DFT results

Within r²SCAN+rVV10, a polar o-phase (Pca21) Hf₀.₅Zr₀.₅O₂ (011) film with 8 layers of metal ions and vacuum on both sides (polar axis c, Hf and Zr in alternate planes, 1×2 cell, with 1 × (OH⁻ added on the positive face and H⁺ added on the negative face) per 75 Å² cell) (remark: not checked against measurements; includes the effect of the field from its faces' net charge) is found to have a half the slab's total excess 2D stress along the 5.25 Å lattice vector (tensile positive) of -0.42 N/m, an excess stress per surface transverse to the 5.25 Å cell edge (positive values tensile) of 3.64 N/m and an absolute in-plane excess shear stress per surface parallel to the 5.25 Å cell edge of 0.26 N/m.